Calculated properties

We ran DFT-HSE06 on an O vacancy with added NH near the interface of amorphous Al2O3 on β-Ga2O3(-201) (1.1 Å into the amorphous Al2O3 from interface 1) (remark: one site in one model; the passivant doesn't stay bonded at the defect) and found that its total spin moment in charge state +6 is 0.00 μB.
We ran TASK on r²SCAN geometries on ZnS in the cubic F-43m structure with 6.25% of the S atoms replaced by Cl (1.6×10²¹ cm⁻³) (periodic neutral impurities, r2SCAN lattice of the undoped host, spin-orbit coupling neglected) (remark: not checked against measurements) and found that its host-core-aligned shift of the valence band maximum (VBM) with doping is -0.101 eV, its Bloch spectral weight of the VB edge is 94 %, its chlorine character of the valence band edge is 1.2 %, its host-core-aligned shift of the conduction band minimum (CBM) with doping is -0.186 eV, its spectral weight P_Km(k) of the conduction band edge state is 99 % and its chlorine character of the conduction band edge is 2.7 %.
When Ta at a Σ = 13 (320)[001] symmetric tilt GB in face-centred cubic Cu (one impurity atom per 0.69 nm²) is calculated with RPBE (remark: only its sign in r2SCAN was checked against measurements), the Rice-Wang ΔW_sep per solute, most favorable free-surface site on either side of the fracture (< 0 embrittling) is 0.26 eV.
We ran DFT-r2SCAN on an O atom (bonded to 1 In and 2 Ga; 3.17 Å from the defect) at interstitial H (charge +1; as a hydroxyl; nearest metals Ga at 2.3 Å, Ga at 2.5 Å, In at 2.8 Å, Ga at 2.8 Å and In at 3.3 Å) in amorphous ternary oxide containing indium and gallium in a mole ratio of 1 to 5 (remark: not checked against measurements; a learned potential made the glass; includes a lasting rearrangement of the glass; without the cell's charged background, about 0.2 eV higher per unit of positive charge; with the core hole its sign may differ) and found that its initial-state oxygen 1s core-electron binding energy minus its mean value in the film without defects is 0.01 eV and its ΔE_B(O 1s, initial state) with respect to the same site in the defect-free cell is 0.02 eV.
We ran DFT-HSE06 on interstitial O near the Al2O3/Al0.25Ga0.75N(0001) interface (5.9 Å into the Al0.25Ga0.75N from interface 1, the Ga face, (0001), of Al0.25Ga0.75N against Al2O3, bonded to 1 Al + 3 Ga at charge +2, bonded to 1 Al + 2 Ga at charge -2) (remark: one site in one model; a metastable level; includes a wider rearrangement of the stack; the defect moves or rebonds away from this site; this method missed its lab check) and found that its (+2/+1) charge transition level above the VBM of Al0.25Ga0.75N is 1.60 eV, its E_C − E_t (+2/+1, Al0.25Ga0.75N) is 2.12 eV, its (+2/+1) charge transition level above the a-Al2O3 VBM is 1.80 eV, its conduction band minimum of amorphous Al2O3 minus the (+2/+1) charge transition level is 3.64 eV, its (+1/0) charge transition level above the VBM of Al0.25Ga0.75N is 1.59 eV and its E_C − E_t (+1/0, Al0.25Ga0.75N) is 2.13 eV.
When MeOH adsorbed on bare tetragonal W2N(001), of the β-Mo2N type (molecularly adsorbed at 0.68 per nm²) is calculated with RPBE (remark: the surface is metastable, as it has a lower form), the min. d(O–W), adsorbate O to surface W is 2.30 Å.
We ran rev-vdW-DF2 on Al(acac)I adsorbed on Al/Cu-terminated η2-CuAl(001) (axes b < c < a) (acac: acetylacetonate) and found that its minimum bond length from adsorbed-species aluminum to surface copper is 2.36 Å, its shortest bond between an Al atom of the adsorbate and an Al atom of the surface is 2.83 Å, its minimum bond length from adsorbed-species oxygen to surface aluminum is 1.88 Å, its minimum bond length from adsorbed-species carbon to surface aluminum is 2.11 Å, its maximum C–C bond distance in the adsorbate is 1.52 Å and its r_max(Al–O), adsorbate-internal bonds is 1.86 Å.
When a single Al adatom at an Ta-substituted B-type step of Al(111), with every second edge atom replaced by Ta is calculated with DFT-PBEsol (remark: the same calculation in r2SCAN+rVV10 missed its lab check on metal adatoms; the added element's arrangement is assumed), the adsorption energy at the step foot, relative to the free atom (negative = bound) is -4.033 eV.
We ran optB86b-vdW on monolayer PtS2 on a polar monolayer of CuGaP2Se6 (√3×√3 on 1×1 cells, rotated by 30°, the polar layer strained to fit, the polar layer's dipole towards PtS2, which lies on its side with the Cu) (remark: not checked against measurements; the polarity is only the starting one, as the polar layer doesn't keep both) and found that its absolute VBM position (referenced to the vacuum above) is -5.469 eV and its CBM energy referenced to the top-surface vacuum level is -4.802 eV.
When N on P's site next to a vacancy of P in zinc-blende GaP (F-43m) (charge 0, spin 1/2, about C1 symmetry, nucleus: P with 4 Ga at 2.34 to 2.44 Å, 2.44 Å from the atom with the most spin) is calculated with DFT-HSE06 (remark: this charge is never the stable one), the site spin magnetisation (Voronoi-cell integration) is 0.067 electrons, the local s-channel spin population (PAW-sphere projection) is 0.008 electrons, the PAW-sphere p spin population of the atom is 0.030 electrons and the integrated d spin density inside the atomic PAW sphere is 0.002 electrons.
We ran r²SCAN on r²SCAN+rVV10 geometries on the reaction Si-CH3 + HBr → Si-Br + CH4 of one molecule with one Si-CH3 bond in carbon-doped oxide (SiCOH) with one CH3 for every three Si (amorphous Si30C10O55H30 model) (representative scissile bond of 1.83 Å, attacked Si center bearing 3 O and 1 C, departing C bearing 3 H and 1 Si, angled 110°, 111° and 111° from that bond) (remark: barely checked against measurements; the glass is a bond-switching model; probably about 0.2 eV too low, to judge by coupled cluster on molecules) and found that its relative TS energy ΔE_TS (w.r.t. the gas-phase reactant and guest-free glass) is 2.03 eV and its activation energy relative to the molecule's lowest-energy state next to the bond is 1.88 eV.
When the band of the Ge-N stretch of N bonded to two C and Ge (mixed with the symmetric N-C stretch of CH3 bonded to N; one mode per cell) at the reacting site after the step Ge-H* + SiMe3(NMe2) → Ge-NMe2* + SiHMe3 on Ge(100)-(2×1)-H phase with all dimers doubly occupied as H–Ge–Ge–H (simulation cell of 1.3 nm²) is calculated with rev-vdW-DF2 (remark: the product may have lower forms), the average interatomic distance in the bonds that stretch is 1.873 Å.
We ran r²SCAN with semicore states on a Ga atom (bonded to 4 O at 1.87 to 1.92 Å) in amorphous ternary oxide containing indium and gallium in a mole ratio of 1 to 2 (no defects, quench #3) (remark: such values missed their lab check; a learned potential made the glass) and found that its quadrupole interaction constant C_Q of the ⁷¹Ga nucleus is -14.0 MHz.
We ran r²SCAN+rVV10 on the reaction N-H* + ZrCl4 → N-ZrCl3* + HCl (first ligand exchange) on AlN(10-10), with one NH2 on each top Al and one H on each top N (0.93 nm² cell) (remark: other bonds change too) and found that its calculated thin-slab band gap with surface states for the product surface after any gaseous product has desorbed is 3.59 eV.
When palladium interstitial migration in N3 Nb4 (I4/mmm) is calculated with DFT-r2SCAN, the Q_Bader(Pd), lowest-energy state is -1.12 e, the m_Pd, lowest-energy state is 0 μB, the ΔV_rel (ground state) is 15.5 Å³, the closest Pd-Nb contact in the lowest-energy structure is 2.40 Å and the closest Pd-N contact in the lowest-energy structure is 3.08 Å.
When an O atom (of a hydroxyl; neighbours Ga at 1.89 Å (which has 4 O), Ga at 2.14 Å (5 O); H at 0.979 Å; 0.98 Å from the defect) at interstitial H (charge +1; as a hydroxyl; nearest metals Ga at 2.3 Å, Ga at 2.6 Å, Ga at 2.7 Å, Ga at 3.1 Å and Ga at 3.3 Å) in amorphous ternary oxide containing gallium and zinc in a mole ratio of 2 to 1 (spectral broadening 1 eV, measured ZnO peak used as the energy calibration standard) is calculated with r²SCAN with half a core hole (remark: not checked against measurements; a learned potential made the glass; includes a lasting rearrangement of the glass), the O K-edge XAS peak cross-section (1st of 2 peaks) is 1.09 Mb and the oxygen K-edge photoabsorption cross section at peak 2 of 2 is 1.34 Mb.
We ran r²SCAN with semicore states on the 102 O atoms in amorphous InGaZnO_x (In/Ga/Zn molar ratio 2/3/1) (no defects, quench #8) (remark: such values missed their lab check; a learned potential made the glass) and found that its mean absolute ¹⁷O quadrupolar coupling constant C_Q over all sites is 4.23 MHz, its mean absolute value of C_Q (e²qQ/h) for ¹⁷O at the 63 sites bound to 3 metal centres is 5.03 MHz and its mean absolute value of C_Q (e²qQ/h) for ¹⁷O at the 39 sites bound to 4 metal centres is 2.95 MHz.
We ran DFT-r2SCAN on the 16 O atoms (those within 4 Å of the defect) at an O vacancy with one H 2.2 Å away (charge -1; as H on metal; the missing O was bonded to 2 Ga and 1 Zn; the metals nearest to the vacant site are Ga at 1.6 Å, Zn at 1.7 Å, Ga at 2.7 Å, Zn at 3.1 Å and Zn at 3.2 Å) in amorphous InGaZnO_x (In/Ga/Zn molar ratio 1/1/2) (remark: not checked against measurements; a learned potential made the glass; metals trap two of the electrons, and in HSE06 such forms are almost never as stable as charge +1; includes a lasting rearrangement of the glass; without the cell's charged background, about 0.2 eV higher per unit of positive charge) and found that its average defect-induced change in the initial-state O 1s binding energy of the same atoms is -0.13 eV.
We ran G0W0@ωB97X-D3(BJ)//ωB97X-D3(BJ) on gaseous BClBr2 (name: dibromochloroborane) and found that its electron binding energy of occupied level 7, numbered downward from the highest with degenerate levels taken together is 17.4 eV.
When the reaction Sb(CH3)3(g) → Sb(CH3)2* + CH3* (dissociative adsorption) at the two atoms of one dimer (bare Si and bare Si) on otherwise H-passivated Si(001)-(2 × 1) surface (simulation cell of area 2.36 nm²) is calculated with r²SCAN+rVV10 (remark: this method missed its lab check on barriers), the intrinsic activation energy (adsorbed state to transition state) is 1.45 eV, the TS energy relative to isolated reactants is -0.01 eV and the barrier ΔE‡ to the back reaction is 3.04 eV.
When a Ga atom (bonded to 4 O and 1 H; to 4 O without the defect; 1.92 Å from the defect) at interstitial H (charge -1; as H on metal; nearest metals Zn at 1.7 Å, Ga at 1.9 Å, Zn at 2.1 Å, Ga at 2.4 Å and Zn at 2.9 Å) in amorphous InGaZnO_x (In/Ga/Zn molar ratio 1/3/6) is calculated with DFT-r2SCAN (remark: not checked against measurements; a learned potential made the glass; usually not the lowest form at this charge; without the cell's charged background, about 0.2 eV higher per unit of positive charge; with the core hole its sign may differ), the initial-state gallium 1s core-electron binding energy minus its mean value in the film without defects is 0.40 eV and the ΔE_B(Ga 1s, initial state) with respect to the same site in the defect-free cell is -0.14 eV.
We ran DFT-r2SCAN on an O atom (bonded to 3 Ga; 2.80 Å from the defect) at an O vacancy (charge 0; the missing O was bonded to 2 Ga and 1 Zn; nearest metals Ga at 1.7 Å, Ga at 1.7 Å, Zn at 2.8 Å, Ga at 3.2 Å and Ga at 3.3 Å) in amorphous InGaZnO_x (In/Ga/Zn molar ratio 1/3/2) (remark: such values missed their lab check; a learned potential made the glass) and found that its ¹⁷O quadrupole coupling C_Q (eQV_zz/h) is 5.80 MHz and its quadrupolar asymmetry is 0.28.
When the phosphorus-phosphorus pair (P_{Si}–P_{Si}) in sinoite (disilicon dinitride oxide) (charge-state-specific ground-state geometry) is calculated with DFT-r2SCAN (remark: not checked against measurements), the (0/2-) charge transition level above the VBM is 4.76 eV, the ∂(ε(0/-2) − E_VBM)/∂P is 44 meV/GPa and the pressure coefficient of the (0/-2) transition level relative to the conduction band, as depth below the CBM is 22 meV/GPa.
When an O atom (bonded to 1 In and 3 Ga; 2.74 Å from the defect) at an O vacancy holding one H (charge +1; as H on metal; the missing O was bonded to 1 In and 2 Ga; nearest metals Ga at 1.9 Å, Ga at 2.5 Å, In at 2.6 Å, In at 2.9 Å and Ga at 3.6 Å) in amorphous In-Ga oxide (In:Ga = 2:1) is calculated with HSE06 on r²SCAN geometries (remark: such values missed their lab check; a learned potential made the glass), the ¹⁷O quadrupole coupling C_Q (eQV_zz/h) is 2.04 MHz.